[r²SCAN] Ti2CoZn [P4/mmm], (110) surface, 6.3 Å film: average nearest-neighbor distance = 2.546 Å, geometric slab thickness excluding atomic radii = 4.368 Å, minimum interatomic distance = 2.416 Å
[r²SCAN] Cu6InO8Cl [Fm-3m], neutral Cu vacancy, 32-atom cell: mean outward relaxation of the nearest neighbours around the defect = 0.182 Å, largest atomic shift in the host crystal = 0.249 Å
[r²SCAN] AlMoRu [I4mm, #107], (1 1 0)-oriented surface, 10.4 Å slab: average DOS within approximately ±0.2 eV of the Fermi level = 0.568 states/eV per atom
[LDA] YB [Cmcm]: average DOS within approximately ±0.4 eV of the Fermi level = 0.684 states/eV per atom
[GGA-PBEsol] ordered Ba0.5Sr1.5Zn [C2/m, #12], (1 1 0)-oriented surface, 4.3 Å slab: work function = 2.4 eV
[LDA] Co2Si2Y [I4/mmm, #139]: average DOS within approximately ±0.4 eV of the Fermi level = 0.643 states/eV per atom
[HSE12+SOC] Te4W3 [R-3, #148], (0001)-oriented surface, 7.8 Å slab: calculated direct gap E_g,dir = 0.352 eV
[GGA-PBEsol] Sn2S3 (tin sesquisulfide), neutral vacancy on the tin sublattice (V_Sn) (6-fold site) in a sheet, 30 atoms per supercell (remark: doubtful): IP = 5.6 eV
[LDA (VWN)] GeNiV [Pnma, #62], (0 0 1)-oriented surface, 3.5 Å slab (remark: doubtful: it includes the strain energy of another functional's geometry): γ_surf = 2.2 J m⁻²
[MACE-MPA-0 (machine-learned potential)] H2PdRb2 [I4/mmm, #139], (0 0 1)-oriented surface, 12.7 Å slab: γ_surf = 0.1 J m⁻²
[EV93] IrScTi, (001) film, approximately 8 Å thick, indexed in the ordered unit cell, with La on the outermost Sc sites: total magnetic moment per atom = 0.2 Bohr magnetons per atom
[HSE] AlFeHfRh [F-43m, #216], (1 1 0)-oriented surface, 6.5 Å slab: calculated bandgap = 0.0 eV
[r²SCAN] Hg2MgSe5Zn2 [I-4m2, #119], (1 0 0)-oriented surface, 6.2 Å slab: γ_surf = 0.4 J m⁻²
[GGA-PBEsol] AsAuSi [P1, #1], neutral vacancy on the arsenic sublattice (V_As), 36 atoms per supercell: calculated maximum gap around the Fermi energy = 0.284 eV, calculated HOMO-LUMO energy gap ΔE_HL = 0.000 eV
[GGA-PBEsol] IrRhPd [P-3m1], (10-10) surface, 9.4 Å film: work function = 5.2 eV
[HSE] GeLaTa [P4/nmm, #129], (1 0 0)-oriented surface, 8.1 Å slab (remark: doubtful: it includes the strain energy of another functional's geometry): γ_surf = 1.6 J m⁻²
[HSE] HfNbPd, (100) film, approximately 8 Å thick, indexed in the ordered unit cell, with Pt on the outermost Pd sites: average DOS within approximately ±0.2 eV of the Fermi level = 0.565 states/eV per atom
[MVS] AuCu3-type In3Yb, (1 1 1)-oriented surface, 5.3 Å slab: work function = 3.6 eV
[TASK] InIrMg2O6 [R3, #146], neutral indium on the iridium site (In_Ir), 40 atoms per supercell (remark: not the ground state): cell spin magnetic moment = 8 μB, highest spin moment of any atom = 1.494 μB
[r²SCAN] CuGaY2 [Fm-3m, #225], (1 1 0)-oriented surface, 12.3 Å slab: work function = 3.6 eV
[r²SCAN] Au4CoMg6Ni [I4/mmm, #139] (remark: doubtful: the cell and its end members may not have kept one structure): mixing enthalpy with respect to P4/mmm Mg3NiAu2 and P4/mmm Mg3CoAu2 = -34.50 meV per atom
[GGA-PBEsol] Ba3CuPd3 [C2/m, #12]: atomic volume = 27 Å^3/atom
[GGA-PBEsol] SeTe2Zn3 [Pmm2, #25], arsenic on the tellurium site (As_Te) (site 2 of 3), 1/8 substitution: substitutional energy = 1.2 eV
[r²SCAN] CoGeNb [F-43m, #216]: calculated direct gap E_g,dir = 1.729 eV
[HSE] Al2CuNi3 [P4/mmm, #123], (1 1 0)-oriented surface, 6.1 Å slab: average DOS within approximately ±0.2 eV of the Fermi level = 0.265 states/eV per atom
[PBEsol+DMFT] HgCrF6 [R-3], neutral Ar interstitial, 32-atom cell: highest long-lived on-site d-electron moment in the paramagnetic (PM) phase = 2.866 μB, largest instantaneous d-electron local moment = 3.011 μB
[r²SCAN] Cu2MgZn4 [R-3m, #166], (10-11)-oriented surface, 10.8 Å slab (remark: doubtful: the cells may differ in a second way, such as a distortion that only some of them made, so their differences needn't come from the stated change): average nearest-neighbor distance = 2.518 Å, geometric slab thickness excluding atomic radii = 9.707 Å, minimum interatomic distance = 2.465 Å
[HSE] Ga2Mg [I4/mmm, #139], (1 1 0)-oriented surface, 10.7 Å slab: work function = 3.8 eV
[optB86b-vdW] C6NbTa4Ti [Pmm2, #25], tin on the niobium site (Sn_Nb), 1/4 substitution (remark: doubtful: it includes the strain energy of another functional's geometry): substitutional energy = 5.3 eV
[N12] AlAu3Sr2Zn4 [C222, #21], gallium on the gold site (Ga_Au) (5-fold site), 1/9 substitution: average DOS within approximately ±0.4 eV of the Fermi level = 0.439 states/eV per atom
[MGGAC] chalcopyrite cadmium silicon arsenide [I-42d, #122], molybdenum on the cadmium site (Mo_Cd), 1/8 substitution (remark: doubtful): calculated maximum gap around the Fermi energy = 0.649 eV; vs observed: undoped CdSiAs2 (chalcopyrite, I-42d): band gap 1.55 eV (at Γ)
[HSE] ordered Mg0.5Cd0.5S [R3m, #160]: calculated direct gap E_g,dir = 2.778 eV